We ran r²SCAN+rVV10 on the reaction [C4H9S]* + Ta(NMe2)5 → NMe2* + [C4H9S]Ta(NMe2)4 (Ta(NMe2)5 = pentakis(dimethylamido)tantalum) at a full inhibitor layer of butanethiol (bound by BuSH → C4H9S* + ½ H2; 6.1 per nm²) on W (110), bare (slab cell with a surface area of 1.48 nm²) (remark: not checked against measurements; a surface atom is drawn up, over an unknown barrier; an inhibitor lifts off the surface, over an unknown barrier; from a constrained structure, not a true saddle) and found that its ΔETS (vs. separated reactants) is 9.53 eV and its barrier height measured from the adsorbed state is 10.08 eV.